DFT results

r2SCAN predicts that a Si dangling bond (backed by three O) with added S near the interface of SiO2 on Si(001) (z = 3.1 Å into amorphous SiO2, with z = 0 at interface 1) (remark: one site in one model; the site was built around H, so may be tight; a lower structure may be missing; not checked against measurements) has a S binding energy at fixed charge state q = -1 (free-atom reference, positive = bound) of 5.55 eV, a sulfur binding energy referenced to the free atom for a Fermi level at the silicon valence band edge (positive when bound) of 4.25 eV, a binding energy referenced to a single S atom in vacuum (Fermi level midway between the Si VBM and CBM, positive for exothermic binding) of 4.63 eV and an energy gained on binding a free sulfur atom when the Fermi level lies at the conduction band minimum of silicon of 5.01 eV.

HSE06 gives O vacancy with added S near the amorphous Al2O3/amorphous InGaZnO4 interface (z = 0.6 Å into amorphous Al2O3, with z = 0 at interface 1) (remark: one site in one model; a lower structure may be missing; includes a wider rearrangement of the stack; not checked against measurements) a S binding energy at fixed charge state q = +2 (free-atom reference, positive = bound) of 0.90 eV.

r2SCAN gives an O vacancy with added S near the interface of amorphous SiO2 on amorphous InGaZnO4 (model 2) (1.7 Å into the amorphous SiO2 from interface 1) (remark: one site in one model; a nearby site is lower; a lower state of another sort isn't counted; includes a wider rearrangement of the stack; not checked against measurements) a S binding energy at fixed charge state q = +1 (free-atom reference, positive = bound) of 4.53 eV.

r2SCAN gives O vacancy with added S near the amorphous HfO2/amorphous In2O3 interface (z = 0.6 Å into amorphous In2O3, with z = 0 at interface 1) (remark: one site in one model; a lower structure may be missing; not checked against measurements) a detachment energy of sulfur as a free atom when the Fermi level lies at the conduction band edge of amorphous In2O3 of 2.60 eV.

r2SCAN gives O vacancy with added S near the amorphous Al2O3/amorphous In3GaZn2O8 interface (z = 0.4 Å into amorphous Al2O3, with z = 0 at interface 1) (remark: one site in one model; a lower structure may be missing; the passivant doesn't stay bonded at the defect; its depth differs with its charge; not checked against measurements) a binding energy with respect to atomic S (positive = exothermic binding) at EF = EV of amorphous In3GaZn2O8 of 2.01 eV.

HISS gives O vacancy with added S near the amorphous HfO2/amorphous InGaZnO4 interface (z = 0.8 Å into amorphous InGaZnO4, with z = 0 at interface 1) (remark: one site in one model; a nearby site is lower; a lower state of another sort isn't counted; includes a wider rearrangement of the stack; a lower structure may be missing; the passivant doesn't stay bonded at the defect; not checked against measurements) a binding energy with respect to atomic S (positive = exothermic binding) at EF = EV of amorphous InGaZnO4 of 7.99 eV and an energy gain on capture of a free S atom (positive if bound), Fermi level at the centre of the a-InGaZnO4 gap of 4.44 eV.

r2SCAN predicts that O vacancy with added S near the amorphous HfO2/amorphous InGaZn4O7 interface (z = 0.6 Å into amorphous InGaZn4O7, with z = 0 at interface 1) (remark: one site in one model; not checked against measurements) has a S binding energy at fixed charge state q = +1 (free-atom reference, positive = bound) of 3.64 eV and a S binding energy at fixed charge state q = 0 (free-atom reference, positive = bound) of 5.06 eV.

HISS predicts that a Si dangling bond (backed by three Si, a centre of the Pb family) with added S near the interface of Si4O5N2 on (001) silicon (in the silicon, 0.9 Å away from interface 1) (remark: one site in one model; the site was built around H, so may be tight; a lower structure may be missing; a nearby site is lower; a lower state of another sort isn't counted; not checked against measurements) has a S binding energy at fixed charge state q = -1 (free-atom reference, positive = bound) of 3.13 eV and an energy gained on binding a free sulfur atom when the Fermi level lies at the conduction band minimum of silicon of 3.11 eV.

HSE06 gives a near-interface O vacancy with S incorporated in an amorphous Al2O3/bixbyite In2O3(001) stack (z = 0.1 Å into amorphous Al2O3, with z = 0 at interface 1) (remark: one site in one model; a nearby site is lower; a lower state of another sort isn't counted; a lower structure may be missing; not checked against measurements) a S binding energy at fixed charge state q = +2 (free-atom reference, positive = bound) of 1.13 eV, a S binding energy Eb (vs. free atom, EF at the bixbyite In2O3 VBM, positive = bound) of 1.13 eV, an Eb vs. free S atom (EF = Ev + Eg/2 in bixbyite In2O3, > 0 if bound) of 1.13 eV and a BE w.r.t. free S atom (positive = bound, EF at bixbyite In2O3 CB edge) of 2.59 eV.

HISS gives O vacancy with added S near the amorphous Al2O3/amorphous InGaZn4O7 interface (z = 0.2 Å into amorphous Al2O3, with z = 0 at interface 1) (remark: one site in one model; a nearby site is lower; a lower state of another sort isn't counted; not checked against measurements) a S binding energy at fixed charge state q = +1 (free-atom reference, positive = bound) of 3.09 eV.

HSE06 gives O vacancy with added S near the amorphous HfO2/amorphous In3GaZn2O8 interface (z = 0.1 Å into amorphous HfO2, with z = 0 at interface 1) (remark: one site in one model; a lower structure may be missing; not checked against measurements) a detachment energy of sulfur as a free atom when the Fermi level lies at the conduction band edge of amorphous In3GaZn2O8 of 2.50 eV.

HISS gives a Si dangling bond (backed by two Ge and one Si) with added S near the interface of HfO2/SiO2 on Si0.75Ge0.25(001) strained to Si (depth 0.6 Å in Si0.75Ge0.25, interface 4 = lower (001) Si0.75Ge0.25 face meeting SiO2) (remark: one site in one model; the site was built around H, so may be tight; a lower structure may be missing; the passivant also bonds to other atoms; not checked against measurements) a S binding energy at fixed charge state q = +1 (free-atom reference, positive = bound) of 3.28 eV, a S binding energy at fixed charge state q = -1 (free-atom reference, positive = bound) of 3.87 eV, a S BE w.r.t. isolated atom (Fermi level at Si0.75Ge0.25 VB maximum, positive = bound) of 3.06 eV, a binding energy relative to an isolated S atom with the Fermi level at midgap of Si0.75Ge0.25 (positive = bound) of 3.65 eV and an Eb vs. free S atom (EF = Ec of Si0.75Ge0.25, > 0 if bound) of 3.87 eV.